Calculated properties

Within LC-ωPBE-D3(BJ)/SMD//B3LYP-D4, the aqueous oxidation of the Ga-As bond of GaCl2(H2O)-AsH2 (a cluster model of GaAs) by H2O2 (3 further explicit waters, etchant at 1 mol/L, multistep oxidation) (remark: this method missed its lab check; includes the metal's uptake of water; the metal may hold too few waters) is found to have a relative Gibbs energy of the pre-reactive complex (25 °C, separated reactants as zero) of 8.9 kJ/mol, a Gibbs energy of the first transition state relative to the separated reactants (As-O forms, O-O breaks and 3 H transfers, 25 °C) of 120.0 kJ/mol, a Gibbs energy of the intermediate relative to the separated reactants (with the bond whole and no new group other than water on the metal after the oxidant has split, 25 °C) of -284.7 kJ/mol and a Gibbs free energy of the product complex relative to the separated reactants at 25 °C of -314.1 kJ/mol. Within LC-ωPBE-D3(BJ)/SMD//B3LYP-D4, Si(OH)₃–CH₃ + H₃O⁺(aq) (Si–C acid hydrolysis, low-k OSG cluster model) (extra explicit H2O: 3, etchant: 1 mol/L, mechanism: dissociative) (remark: this method missed its lab check; probably too high, as the hydronium must stay beside the bond) is found to have a relative Gibbs energy of the pre-reactive complex (25 °C, separated reactants as zero) of 28.1 kJ/mol, a Gibbs energy of the first transition state relative to the separated reactants (Si-C breaks and H transfer, 25 °C) of 179.9 kJ/mol, a ΔG of INT relative to isolated reactants at 25 °C (bond broken, vacated site empty) of 141.1 kJ/mol and a Gibbs free energy of the product complex relative to the separated reactants at 25 °C of -39.1 kJ/mol. Within LC-ωPBE-D3(BJ)/SMD//B3LYP-D4, the aqueous oxidation of the In-As bond of In(OH)2(H2O)-AsH2 (a cluster model of InAs) by Br2 (3 further explicit waters, etchant at 1 mol/L, multistep oxidation) (remark: this method missed its lab check; includes the metal's uptake of water; the metal may hold too few waters) is found to have a relative Gibbs energy of the pre-reactive complex (25 °C, separated reactants as zero) of 13.0 kJ/mol, a Gibbs energy of the intermediate relative to the separated reactants (with the bond whole and no new group other than water on the metal after the oxidant has split, 25 °C) of -172.2 kJ/mol and a Gibbs free energy of the product complex relative to the separated reactants at 25 °C of -259.0 kJ/mol. the aqueous cleavage of the Si-O bond of Si(OSi(OH)3)F2-OSi(OH)3 (a cluster model of SiO2) by F⁻ (3 additional explicit water molecules, 1 M etchant, associative mechanism) was studied in ωB97M-V/SMD//B3LYP-D4 (remark: this method missed its lab check), where its relative Gibbs energy of the pre-reactive complex (25 °C, separated reactants as zero) equals -8.3 kJ/mol, its ΔG of TS1 for Si-F bond formation at 25 °C with respect to the separate reactants equals 2.0 kJ/mol, its free energy of intermediate 1 (adduct) at 25 °C with respect to the separated reactants equals -15.2 kJ/mol, its relative free energy of TS2 at 25 °C (Si-O bond formation, separated reactants taken as zero) equals 7.9 kJ/mol, its G(INT2, adduct) − G(separated reactants) at 25 °C equals 0.4 kJ/mol and its Gibbs free energy of TS3 (2 H transfers) relative to the separated reactants at 25 °C equals 33.0 kJ/mol. the aqueous cleavage of the Si-O bond of Si(C2H5)(OH)2-OSiH3 (a cluster model of a low-k film or a silane's monolayer) by OH⁻ (3 additional explicit water molecules, 1 M etchant, associative mechanism) was studied in ωB97M-V/C-PCM//B3LYP-D4 (remark: this method missed its lab check), where its relative Gibbs energy of the pre-reactive complex (25 °C, separated reactants as zero) equals -14.6 kJ/mol, its ΔG of TS1 for Si-O bond formation at 25 °C with respect to the separate reactants equals 45.7 kJ/mol, its free energy ΔG of the reaction intermediate referenced to infinitely separated reactants (adduct, 25 °C) equals 30.9 kJ/mol, its Gibbs free energy of TS2 (Si–O bond cleavage) relative to the separated reactants at 25 °C equals 37.6 kJ/mol and its Gibbs free energy of the product complex relative to the separated reactants at 25 °C equals -15.2 kJ/mol. Within r²SCAN-D4/SMD//B3LYP-D4, Si(SiH₃)F₂-SiH₃ + OH⁻ + N(CH₃)₄⁺ (aqueous Si–Si cleavage, Si cluster model) (microsolvated by 3 additional H2O, c(preassociated etchant) = 1 mol/L, associative path) (remark: this method missed its lab check) is found to have a relative Gibbs energy of the pre-reactive complex (25 °C, separated reactants as zero) of 27.6 kJ/mol, a free energy ΔG of the reaction intermediate referenced to infinitely separated reactants (adduct, 25 °C) of -53.0 kJ/mol, a ΔG(separated reactants → TS2) at 25 °C (H transfer with Si–Si bond breaking) of -9.2 kJ/mol and a Gibbs free energy of the product complex relative to the separated reactants at 25 °C of -160.2 kJ/mol. Within PBE0-D3(BJ)/SMD//B3LYP-D4, the wet-etch step in which aqueous HF₂⁻ breaks the Ga-P bond of the GaP cluster model Ga(OH)₂(H₂O)-PH₂ (microsolvated by 3 extra waters, 1 mol/L etchant, metal binds the entering ligand first) (remark: this method missed its lab check; includes the metal's uptake of water; the metal may hold too few waters) is found to have a relative Gibbs energy of the pre-reactive complex (25 °C, separated reactants as zero) of -14.1 kJ/mol, a Gibbs free energy difference ΔG at 25 °C of transition state 1 (Ga-F formation accompanied by H transfer) with respect to the sum of the isolated reactants of 22.1 kJ/mol, a G_rel of the 1st intermediate (intact bond, new metal-bound group other than H2O, T = 25 °C, referenced to separated reactants) of -25.8 kJ/mol, a free energy of the hydrogen-transfer transition state TS2 with respect to the isolated reactants at 25 °C of 24.4 kJ/mol, a ΔG of the second intermediate vs. separated reactants (bond intact, new ligand other than H2O on the metal, 25 °C) of 3.2 kJ/mol and a Gibbs free energy of the product complex relative to the separated reactants at 25 °C of -34.2 kJ/mol. the cleavage of the W–O bond by HBr in water for the WO₂(OH)-OWO₂OH cluster model of WO₃ (explicit solvation by 3 extra waters, 1 molar etchant in preassociated form, bond from metal to entering group formed first) was studied in r²SCAN-D4/SMD//B3LYP-D4 (remark: this method missed its lab check; includes the metal's uptake of water; the metal may hold too few waters; forms with a further bridge, which can be much lower, were left out), where its relative Gibbs energy of the pre-reactive complex (25 °C, separated reactants as zero) equals -21.0 kJ/mol, its ΔG of TS1 for W-Br bond formation at 25 °C with respect to the separate reactants equals 33.4 kJ/mol, its ΔG of the intermediate vs. separated reactants (bond intact, new ligand other than H2O on the metal, 25 °C) equals -8.3 kJ/mol, its Gibbs free energy of TS2 (W–O bond cleavage) relative to the separated reactants at 25 °C equals 16.3 kJ/mol and its Gibbs free energy of the product complex relative to the separated reactants at 25 °C equals 1.8 kJ/mol. Within r²SCAN-D4/SMD//B3LYP-D4, the aqueous Si(OH)₃-OPO(OH)₂ + H2O reaction (Si–O cleavage, cluster model of phosphosilicate glass) (associative pathway in pure water, 3 extra explicit H2O) (remark: this method missed its lab check) is found to have a relative Gibbs energy of the pre-reactive complex (25 °C, separated reactants as zero) of -28.3 kJ/mol, a free energy of intermediate 1 (adduct) at 25 °C with respect to the separated reactants of 9.3 kJ/mol, a free energy of the hydrogen-transfer transition state TS2 with respect to the isolated reactants at 25 °C of 15.5 kJ/mol, a G(INT2, adduct) − G(separated reactants) at 25 °C of 7.2 kJ/mol, a Gibbs free energy of TS3 (Si-O bond cleavage) relative to the separated reactants at 25 °C of 10.1 kJ/mol and a Gibbs free energy of the product complex relative to the separated reactants at 25 °C of -28.5 kJ/mol. Within r²SCAN-D4/SMD//B3LYP-D4, the aqueous cleavage of the Si-N bond of SiF3-NHSiH3 (a cluster model of silicon nitride) by HF2⁻ (3 further explicit waters, etchant at 1 mol/L, associative path) (remark: this method missed its lab check) is found to have a relative Gibbs energy of the pre-reactive complex (25 °C, separated reactants as zero) of 18.0 kJ/mol, a free energy of intermediate 1 (adduct) at 25 °C with respect to the separated reactants of -22.8 kJ/mol, a G(INT2, adduct) − G(separated reactants) at 25 °C of -12.9 kJ/mol, a free-energy change at 25 °C on going from the isolated reactants to the third transition state (formation of the Si-O bond) of -8.4 kJ/mol, a G_rel of the 3rd intermediate (adduct, T = 25 °C, zero at isolated reactants) of -59.3 kJ/mol and a G(TS4) − G(separated reactants) for Si–N cleavage with H transfer at 25 °C of -34.8 kJ/mol. the Si–O bond-breaking reaction of the SiO₂ model cluster Si(OH)F₂-OSiH₃ with HF and H₃PO₄ in water (microsolvated by 3 additional H2O, c(preassociated etchant) = 1 mol/L, associative path) was studied in ωB97M-V/SMD//B3LYP-D4 (remark: this method missed its lab check), where its relative Gibbs energy of the pre-reactive complex (25 °C, separated reactants as zero) equals 14.5 kJ/mol, its Gibbs free energy difference ΔG at 25 °C of transition state 1 (Si-F formation accompanied by H transfer) with respect to the sum of the isolated reactants equals 36.7 kJ/mol, its free energy of intermediate 1 (adduct) at 25 °C with respect to the separated reactants equals 15.6 kJ/mol, its G(INT2, adduct) − G(separated reactants) at 25 °C equals 46.0 kJ/mol and its Gibbs free energy of the product complex relative to the separated reactants at 25 °C equals 23.9 kJ/mol. the aqueous cleavage of the Ge-H bond of GeH(GeH3)2-H (a cluster model of germanium) by OH⁻ (2 further explicit waters, etchant at 1 mol/L, associative path) was studied in ωB97M-V/C-PCM//B3LYP-D4 (remark: this method missed its lab check), where its relative Gibbs energy of the pre-reactive complex (25 °C, separated reactants as zero) equals 39.7 kJ/mol, its ΔG of TS1 for Ge-O bond formation at 25 °C with respect to the separate reactants equals 68.6 kJ/mol, its free energy of intermediate 1 (adduct) at 25 °C with respect to the separated reactants equals 65.2 kJ/mol, its relative Gibbs energy ΔG of INT2 (bond cleaved, incoming group bound to the central atom, 25 °C, separated reactants as zero) equals 100.2 kJ/mol, its free energy of the third activated complex (H transfer) relative to the sum of the individual reactant free energies at 25 °C equals 103.7 kJ/mol and its Gibbs free energy of the product complex relative to the separated reactants at 25 °C equals 15.8 kJ/mol. Within LC-ωPBE-D3(BJ)/SMD//B3LYP-D4, the cleavage of the Ge–Si bond by NH₃ in water for the GeH₂(SiH₃)-SiH₃ cluster model of SiGe (extra explicit H2O: 3, etchant: 1 mol/L, pathway: direct, no adduct) (remark: this method missed its lab check) is found to have a relative Gibbs energy of the pre-reactive complex (25 °C, separated reactants as zero) of 26.4 kJ/mol, a free energy at 25 °C of the bond-cleaved intermediate with a new group on the centre, relative to the isolated reactants of 171.4 kJ/mol, a Gibbs free energy of TS2 (2 H transfers) relative to the separated reactants at 25 °C of 180.2 kJ/mol and a Gibbs free energy of the product complex relative to the separated reactants at 25 °C of 45.9 kJ/mol. Within ωB97M-V/C-PCM//B3LYP-D4, the oxidation by aqueous H₂O₂ of the Si–Si bond in silicon modeled as a Si(SiH₃)(OH)₂–SiH₃ cluster (3 additional explicit water molecules, 1 M etchant, stepwise oxidation) (remark: this method missed its lab check) is found to have a relative Gibbs energy of the pre-reactive complex (25 °C, separated reactants as zero) of 20.1 kJ/mol, a free energy of intermediate 1 (adduct) at 25 °C with respect to the separated reactants of 79.5 kJ/mol, a free energy of the hydrogen-transfer transition state TS2 with respect to the isolated reactants at 25 °C of 88.0 kJ/mol, a G(INT2, adduct) − G(separated reactants) at 25 °C of 44.9 kJ/mol, a Gibbs energy of the third transition state relative to the separated reactants (Si-O forms, Si-Si breaks, O-O breaks and 3 H transfers, 25 °C) of 87.1 kJ/mol and a Gibbs free energy of the product complex relative to the separated reactants at 25 °C of -538.0 kJ/mol. the aqueous cleavage of the Sn-O bond of Sn(CH3)(OH)2-OSn(OH)2CH3 (a cluster model of a tin-oxo resist) by two HF (explicit solvation by 3 extra waters, 1 molar etchant in preassociated form, bond from metal to entering group formed first) was studied in PBE0-D3(BJ)/SMD//B3LYP-D4 (remark: this method missed its lab check; includes the metal's uptake of water; the metal may hold too few waters; forms with a further bridge, which can be much lower, were left out), where its relative Gibbs energy of the pre-reactive complex (25 °C, separated reactants as zero) equals -19.5 kJ/mol, its ΔG of TS1 for Sn-F bond formation at 25 °C with respect to the separate reactants equals 10.8 kJ/mol, its G_rel of the 1st intermediate (intact bond, new metal-bound group other than H2O, T = 25 °C, referenced to separated reactants) equals -22.9 kJ/mol, its ΔG of the second intermediate vs. separated reactants (bond intact, new ligand other than H2O on the metal, 25 °C) equals -38.4 kJ/mol, its free energy of intermediate 3 with respect to the isolated reactants at 25 °C (bond not yet cleaved, metal bearing a new group other than water) equals -60.2 kJ/mol and its fourth transition-state free energy with respect to infinitely separated reactants (3 hydrogen transfers, 25 °C) equals -32.9 kJ/mol. Within LC-ωPBE-D3(BJ)/SMD//B3LYP-D4, the breaking of the Ge-Si bond in a cluster model of SiGe, Ge(SiH₃)(OH)₂-SiH₃, on reaction with F⁻ in the aqueous phase (1 further explicit water, etchant at 1 mol/L, associative path) (remark: this method missed its lab check; with so few waters the separated reactants lie too high, so the etchant seems too reactive) is found to have a relative Gibbs energy of the pre-reactive complex (25 °C, separated reactants as zero) of 0.0 kJ/mol, a ΔG of TS1 for Ge-F bond formation at 25 °C with respect to the separate reactants of 14.2 kJ/mol, a free energy of intermediate 1 (adduct) at 25 °C with respect to the separated reactants of 3.6 kJ/mol, a Gibbs free energy of TS2 (Ge–Si bond cleavage) relative to the separated reactants at 25 °C of 100.7 kJ/mol, a relative Gibbs energy ΔG of INT2 (bond cleaved, incoming group bound to the central atom, 25 °C, separated reactants as zero) of 98.2 kJ/mol and a free energy of the third activated complex (H transfer) relative to the sum of the individual reactant free energies at 25 °C of 102.6 kJ/mol.